Q³ α-cristobalite SiO2(101) surface (4.9 SiOH nm⁻²), band of the rock of CH3 bonded to C (mixed with the C-O stretch of O bonded to C and Hf; the 2nd highest in wavenumber of 5 such; 2 modes per cell) at the reacting site after the step O-H* + Hf(OiPr)4 → O-Hf(OiPr)3* + iPrOH, simulation cell of 1.6 nm² | rev-vdW-DF2 (remark: such values missed their lab check in r2SCAN+rVV10; the product may have lower forms) | harmonic wavenumber (intensity-weighted mean) 1100 cm-1
bixbyite In2O3, complex formed by substitutional Si on the In site and substitutional F on the O site, charge +2, C1 symmetry, local vibrational mode: the highest of 5, mainly a stretch of O-Si | r2SCAN (remark: its lab check passed, but had no case like this) | harmonic wavenumber 803 cm-1 | harmonic wavenumber (³⁰Si in place of ²⁸Si at the defect's Si) 794 cm-1 | harmonic wavenumber (¹⁸O in place of ¹⁶O at an O 1.67 Å from the defect's Si) 779 cm-1
uncovered (0001) face of ruthenium, band of the rock of CH3 bonded to three Ru (the lower in wavenumber of 2 such; one mode per cell) at the reacting site after the step AlMe2(OiPr) → AlMe(OiPr)* + Me*, simulation cell of 1.0 nm² | PBEsol (remark: such values missed their lab check in r2SCAN+rVV10; the product may have lower forms) | harmonic wavenumber 414 cm-1
amorphous HfO2 with 6.7 OH per nm², band of the O-H stretch of weakly hydrogen-bonded OH bonded to two Hf (the lower in wavenumber of 2 such; one mode per cell) at the reacting site before the step O-H* + O-HfCl3* → (O)2HfCl2* + HCl (earlier: HfCl4 binds at O-H and loses Cl as HCl), 1.2 nm² cell | r²SCAN+rVV10 (remark: such values missed their lab check in r2SCAN+rVV10; one small patch, and a learned potential made the glass) | harmonic wavenumber 3674 cm-1 | harmonic wavenumber with D in place of H 2676 cm-1
θ-Al2O3 [C2/m], Si on Al's site next to interstitial H, charge 0, C1 symmetry, local vibrational mode: the 2nd highest of 3 | RPBE at r²SCAN's lattice | harmonic wavenumber 1717 cm-1
4H-CSi, complex formed by interstitial C and substitutional S on the C site, 4H polytype, charge +1, C1 symmetry, local vibrational mode: the 2nd highest of 2 found about its light atoms, mainly a stretch of Si-C | PBEsol at r²SCAN's lattice (remark: may lie within the host's longitudinal optical band) | harmonic wavenumber 951 cm-1
hexagonal La2O3 [P-3m1], Al on La's site next to Y on La's site, charge 0, C1 but nearly Cs symmetry, local vibrational mode: the highest of 4, mainly a stretch of O-Al | RPBE at r²SCAN's lattice (remark: its lab check passed, but had no case like this) | harmonic wavenumber 671 cm-1
β-Si3N4(0001) with 6.0 NH2 and 6.0 NH per nm², band of the scissor of NH2 bonded to Si (3 modes per cell) at the reacting site after the step N-H* + HfBr4 → N-HfBr3* + HBr, 1.5 nm² cell | rev-vdW-DF2 (remark: such values missed their lab check in r2SCAN+rVV10; the product may have lower forms) | harmonic wavenumber (intensity-weighted mean) 1521 cm-1
Si2N2O [Cmc21], B on Si's site, charge +1, C1 symmetry, local vibrational mode: the 2nd highest of 3, mostly of atoms other than the defect's B, in a phonon gap | r2SCAN (remark: its lab check passed, but had no case like this) | harmonic wavenumber 826 cm-1 | harmonic wavenumber (¹⁰B in place of ¹¹B at the defect's B) 831 cm-1
diamond (C), complex formed by interstitial C and a substitutional Sn dopant, charge -1, Cs symmetry, local vibrational mode: the 3rd highest of 5 found about its light atoms, mostly of atoms other than the defect's C | HSE06 at r²SCAN's lattice (remark: the defect has a further local mode, which wasn't calculated) | harmonic wavenumber 1526 cm-1
wurtzite GaN [P63mc], B on Ga's site next to B on Ga's site, charge +1, C1 symmetry, local vibrational mode: the highest of 13 found about its light atoms | r2SCAN (remark: further local modes may be missing) | harmonic wavenumber 941 cm-1 | harmonic wavenumber (¹⁰B in place of ¹¹B at both of the defect's B) 973 cm-1
monoclinic O2Zr, complex formed by substitutional N on the O site and substitutional Hf on the Zr site, charge +4, at a 3-fold site of O, C1 symmetry, local vibrational mode: the 2nd highest of 2, an asymmetric O-N-O stretch | PBEsol at r²SCAN's lattice (remark: its lab check passed, but had no case like this) | harmonic wavenumber 942 cm-1